First-principles data

Compound, Case, Theory, Shortest adsorbate–surface N–Y distance [Å]
"pyridine adsorbed on hydroxylated bixbyite Y2O3(111), with 3.1 bridging OH per nm²", "coverage 0.52 per nm², intact", r2SCAN+rVV10, 2.68